Computed values

wurtzite BAs in #186, (10-10) slab, BAs termination above BAs by DFT (r2SCAN) => depth of empty surface states below the conduction band minimum 0.95 eV, mean tensile surface stress (τ11 + τ22)/2 -0.3 N/m
Sr2CuInO3S in #129, (101) slab, O termination above In by DFT (r2SCAN) => depth of empty surface states below the conduction band minimum 0.83 eV, mean tensile surface stress (τ11 + τ22)/2 1.1 N/m
Ag3AsSe3 in #161, (11-20) slab, Se termination above half a layer of As and Ag by DFT (r2SCAN) => depth of empty surface states below the conduction band minimum 0.97 eV, mean tensile surface stress (τ11 + τ22)/2 0.4 N/m
Ta2Pt3S8 in #55, (100) slab, S termination above Pt, S, S, Ta and S by DFT (r2SCAN) => depth of empty surface states below the conduction band minimum 0.17 eV, mean tensile surface stress (τ11 + τ22)/2 -0.2 N/m
CaFeO2Cl in #12, (20-1) slab, OCl termination above Fe by r²SCAN+U => depth of empty surface states below the conduction band minimum 0.16 eV, mean tensile surface stress (τ11 + τ22)/2 2.0 N/m
SnGeS3 in #14, (110) slab, Sn termination above S by r²SCAN+rVV10 => depth of empty surface states below the conduction band minimum 0.43 eV, mean tensile surface stress (τ11 + τ22)/2 0.1 N/m
antifluorite Rb2O, (111) slab, Rb termination above O by r²SCAN+rVV10 (remark: The ionisation energy lies outside the usual range, so it may be wrong) => depth of empty surface states below the conduction band minimum 0.92 eV, mean tensile surface stress (τ11 + τ22)/2 1.1 N/m
orthorhombic MgSnN2, (010) slab, MgSnN2 termination above MgSnN2, pattern: 2 of 2 that end so by DFT (r2SCAN) => depth of empty surface states below the conduction band minimum 0.10 eV, mean tensile surface stress (τ11 + τ22)/2 -0.5 N/m
BaCuSi2P3 in #11, (10-2) slab, BaCu termination above Si2P by DFT (r2SCAN) => depth of empty surface states below the conduction band minimum 0.12 eV, mean tensile surface stress (τ11 + τ22)/2 0.6 N/m
RbNiBr3 in #194, (11-20) slab, half a layer of RbNiBr termination above Br by r²SCAN+U+rVV10 => depth of empty surface states below the conduction band minimum 0.83 eV, mean tensile surface stress (τ11 + τ22)/2 0.1 N/m
BaCu(PO4)F in #19, (010) slab, half a layer of O termination above half a layer of O, Cu, O, P, F, BaO, BaO, F, P, O, Cu, 2 O, 2 O and Cu by DFT (r2SCAN) => depth of empty surface states below the conduction band minimum 0.10 eV, mean tensile surface stress (τ11 + τ22)/2 -1.2 N/m
Mg2MnTe3 in #9, (010) slab, MgMnTe2 termination above Mg2Te2 by r²SCAN+rVV10 => depth of empty surface states below the conduction band minimum 0.12 eV, mean tensile surface stress (τ11 + τ22)/2 0.2 N/m
CaAl2Se2S2 in #66, (001) slab, half a layer of Ca termination above Se by DFT (r2SCAN) => depth of empty surface states below the conduction band minimum 0.32 eV, mean tensile surface stress (τ11 + τ22)/2 -0.1 N/m
CoB4O7 in Cmcm, (110) surface, ending in BO over 3 O by r²SCAN+U => depth of empty surface states below the conduction band minimum 0.79 eV, mean tensile surface stress (τ11 + τ22)/2 1.4 N/m
cubic Hf3N4, (110) slab, half a layer of Hf termination above HfN by DFT (r2SCAN) => depth of empty surface states below the conduction band minimum 0.37 eV, mean tensile surface stress (τ11 + τ22)/2 -2.6 N/m